r²SCAN+rVV10 predicts that La6AsP4 (#63) has a 44 component of the elastic stiffness tensor in Voigt notation of 25.6 GPa, a 55 component of the elastic stiffness tensor in Voigt notation of 30.3 GPa and a 66 component of the elastic stiffness tensor in Voigt notation of 52.5 GPa.

r²SCAN gives HoGa3 (#221) a 11 component of the elastic stiffness tensor in Voigt notation of 131 GPa, a 12 component of the elastic stiffness tensor in Voigt notation of 48.4 GPa and a 44 component of the elastic stiffness tensor in Voigt notation of 41.0 GPa.

r²SCAN predicts that YZr5N4 (#12) has a 11 component of the elastic stiffness tensor in Voigt notation of 343 GPa, a 12 component of the elastic stiffness tensor in Voigt notation of 104 GPa, a 13 component of the elastic stiffness tensor in Voigt notation of 114 GPa, a 22 component of the elastic stiffness tensor in Voigt notation of 352 GPa, a 23 component of the elastic stiffness tensor in Voigt notation of 83.9 GPa and a 33 component of the elastic stiffness tensor in Voigt notation of 307 GPa.

r²SCAN predicts that Ba3Zn2Ga3 (C2/m) has a 46 component of the elastic stiffness tensor in Voigt notation of -1.4 GPa.

r²SCAN+U gives FeIrO4 (#109) a 11 component of the elastic stiffness tensor in Voigt notation of 437 GPa, a 12 component of the elastic stiffness tensor in Voigt notation of 49.5 GPa, a 13 component of the elastic stiffness tensor in Voigt notation of 169 GPa, a 33 component of the elastic stiffness tensor in Voigt notation of 388 GPa, a 44 component of the elastic stiffness tensor in Voigt notation of 108 GPa and a 66 component of the elastic stiffness tensor in Voigt notation of 27.4 GPa.

r²SCAN predicts that Sr3P14 (#14) has a 46 component of the elastic stiffness tensor in Voigt notation of 1.6 GPa.

r²SCAN+rVV10 gives BaSn2Bi (#63) a 11 component of the elastic stiffness tensor in Voigt notation of 80.7 GPa, a 12 component of the elastic stiffness tensor in Voigt notation of 14.9 GPa, a 13 component of the elastic stiffness tensor in Voigt notation of 29.3 GPa, a 22 component of the elastic stiffness tensor in Voigt notation of 49.1 GPa, a 23 component of the elastic stiffness tensor in Voigt notation of 22.4 GPa and a 33 component of the elastic stiffness tensor in Voigt notation of 55.2 GPa.

r²SCAN gives Co24Ni5 (#217) a 11 component of the elastic stiffness tensor in Voigt notation of 343 GPa, a 12 component of the elastic stiffness tensor in Voigt notation of 146 GPa and a 44 component of the elastic stiffness tensor in Voigt notation of 43.5 GPa.